Computed values

| Crystal | Space group | experiment | Functional | Result |
|---|---|---|---|---|
| cadmium metaborate | I-4, no. 82 | - | hybrid DFT (HSE06) | enthalpy of formation -2.1 eV atom⁻¹ |
| beryllium sulfide | R3m, no. 160 | BeS (cubic, F-43m): density = 2.36 g/cm³ (298 K) | HSE06+D3 | calculated minimum direct band gap 5.92 eV; volumetric mass density 2.47 g/cm³; signed distance to the hull of all other phases (positive above) 6 meV per atom |
| calcium oxyapatite (Ca10O(PO4)6) | - | - | DFT (r2SCAN) | net magnetization 0.0 μ_B/atom |
| Ta7Si5As6S | P-4m2, no. 115 | - | DFT (LDA) | bulk modulus K 185 GPa |